Calculated properties

Task: estimate the PET-OMAD-S+D3(BJ) (machine-learned potential) result for ordered GaTe0.5S0.5 (#156) (ordering with P3m1 symmetry, 33% of pairs unlike).
Answer: formation energy -0.43 eV per atom

Task: estimate the PET-OMat-S (machine-learned potential) result for Zn2Ge3 (#12).
Answer: formation energy 0.20 eV per atom

Q: What does r²SCAN give for Pb3Zn2S2Te3 (#44)?
A: The formation energy is -0.41 eV per atom.

Q: What does r²SCAN+rVV10 give for HfSn4Se10 (P-3m1)?
A: The formation energy is -0.66 eV per atom.

Q: What does r²SCAN give for MgLa2FeS6 (#148) (remark: doubtful)?
A: The formation energy is -1.59 eV per atom.

Q: What does r²SCAN+rVV10 give for Ta2PdNi3Al2 (#156) (remark: doubtful: it includes the strain energy of another functional's geometry)?
A: The formation energy is -0.46 eV per atom.

Q: What does GGA-PBEsol give for Pb3SnSeTe3 (#160)?
A: The formation energy is -0.39 eV per atom.

Task: estimate the r²SCAN result for Ti6CuGa2 (#189).
Answer: formation energy -0.30 eV per atom

Q: What does r²SCAN+D3(BJ)-ATM give for Mg4La4BiAs3O2 (Amm2)?
A: The formation energy is -1.64 eV per atom.

Q: What does HSE06 give for HfCoNiSi3 (#160) (remark: doubtful: it includes the strain energy of another functional's geometry)?
A: The formation energy is -0.44 eV per atom.

Q: What does GGA-PBEsol give for Ta4Sb2AsP (P-3m1)?
A: The formation energy is -0.19 eV per atom.

Q: What does SevenNet-0 (machine-learned potential) give for CrAs (#109)?
A: The formation energy is -0.10 eV per atom.

Q: What does GGA-PBEsol give for Sr2HfSnO6 (#12)?
A: The formation energy is -2.94 eV per atom.

Task: estimate the HSE06 result for ordered PbSr0.5Ca0.5Te2 (#10).
Answer: formation energy -1.15 eV per atom

Task: estimate the OFR2 result for BaRhSi (#198) (remark: doubtful: it includes the strain energy of another functional's geometry).
Answer: formation energy -0.70 eV per atom

Task: estimate the r²SCAN result for Ta5WMo6 (#71).
Answer: formation energy -0.19 eV per atom

Task: estimate the GGA-PBEsol result for Ba2ZnAl (#44).
Answer: formation energy -0.14 eV per atom

Task: estimate the HSE06 result for Pt2Zn4AlSi (P-6m2) (remark: doubtful: it includes the strain energy of another functional's geometry).
Answer: formation energy -0.56 eV per atom

Q: What does GGA-PBEsol give for TlCdSbBr6 (#149)?
A: The formation energy is -0.87 eV per atom.

Task: estimate the LDA result for C3H3BrN2O3 (P21/m) (remark: doubtful: it includes the strain energy of another functional's geometry).
Answer: formation energy -0.28 eV per atom

Task: estimate the SevenNet-l3i5 (machine-learned potential) result for HgTlN3O6 (#146).
Answer: formation energy -0.32 eV per atom

Task: estimate the GGA-PBEsol result for IrMn3Ag2 (#6).
Answer: formation energy 0.25 eV per atom

Task: estimate the AM05 result for AgAl2Se4 (#111).
Answer: formation energy -0.55 eV per atom

Q: What does MACE-MPA-0 (machine-learned potential) give for KLaHf2O6 (#225)?
A: The formation energy is -3.37 eV per atom.